Simulation summary

1. rhombohedral MgIn$_{12}$Bi$_7$ (R-3, No. 148): r2SCAN+rVV10 mean Bader charge (Mg) 1.44 e, mean Bader charge (In) 0.16 e, mean Bader charge (Bi) -0.49 e
2. K2PuBr5 (Pnma): r2SCAN+U mean Bader charge (K) 0.86 e, mean Bader charge (Pu) 1.97 e, mean Bader charge (Br) -0.74 e
3. ordered FrI₀.₂Br₀.₈ (Immm): r2SCAN+rVV10 mean Bader charge (Fr) 0.84 e, mean Bader charge (I) -0.81 e, mean Bader charge (Br) -0.85 e
4. triclinic BiNiCrO$_5$ (P-1, No. 2): r2SCAN+U mean Bader charge (Bi) 1.95 e, mean Bader charge (Ni) 1.39 e, mean Bader charge (Cr) 2.10 e, mean Bader charge (O) -1.09 e
5. orthorhombic Y$_5$Co$_2$Sb (Fmmm, No. 69): r²SCAN mean Bader charge (Y) 1.28 e, mean Bader charge (Co) -2.10 e, mean Bader charge (Sb) -2.20 e
6. tetragonal Cs$_2$KGdF$_6$ (I4/m, No. 87): r²SCAN mean Bader charge (Cs) 0.92 e, mean Bader charge (K) 0.89 e, mean Bader charge (Gd) 2.29 e, mean Bader charge (F) -0.84 e
7. Li6Yb(BO3)3 (P21/c): r²SCAN mean Bader charge (Li) 0.90 e, mean Bader charge (Yb) 2.20 e, mean Bader charge (B) 2.40 e, mean Bader charge (O) -1.64 e
8. Mn2Rh3Si (Cmmm): r²SCAN mean Bader charge (Mn) 0.83 e, mean Bader charge (Rh) -0.80 e, mean Bader charge (Si) 0.73 e